First-principles data

Formula  System  Theory  Remark  log10 of the Cu(111)/Si2N2O uptake rate ratio at 150 °C
bare Cu(111) versus amorphous Si2N2O with 1.7 NH2, 3.4 OH and 3.4 NH per nm²  initial uptake of tetrakis(tert-butoxo)hafnium with no inhibitor, precursor pressure of 10 Pa  transition-state theory on rev-vdW-DF2//r2SCAN+rVV10 (no better than guessing on published processes)  this method missed its lab check on sticking probabilities; first steps on ideal surfaces, not a film's selectivity; one patch of a glass that a learned potential made; the slab has a lower form; this approach missed its lab check on selectivity  -3.4